Computed values

Formula & Symmetry & Method & Calculated widest gap in the density of states around E_F [eV] & Calculated highest occupied to lowest unoccupied eigenvalue gap [eV] & lab value \\
\hline
alpha-CsCl & Pm-3m, cubic & PBE+D3(BJ) & 5.327 & 5.327 & band gap = 8.2 eV \\